Simulation summary

r2SCAN+rVV10//rev-vdW-DF2 predicts that the reaction Ru(chd)(CO)3* + O* → Ru(chd)(CO)2* + CO2* on Ru(0001) precovered with 7.5 O per nm² (1.59 nm² cell, chd: 1,3-cyclohexadiene) (remark: the same calculation in rev-vdW-DF2 missed its lab check on clean surfaces' barriers; the barrier may be too low, as DFT didn't follow the whole path; DFT didn't follow the whole path) has an activation energy relative to the separately adsorbed reactants of 2.18 eV. RPBE//rev-vdW-DF2 predicts that Zn(C<sub>2</sub>H<sub>5</sub>)_ads + MoOF<sub>4</sub>_ads → Zn(C<sub>2</sub>H<sub>5</sub>)F_ads + MoOF<sub>3</sub>_ads over Mo(110) (remark: only an estimate, as no saddle converged) has an activation energy relative to the separately adsorbed reactants of 0.99 eV.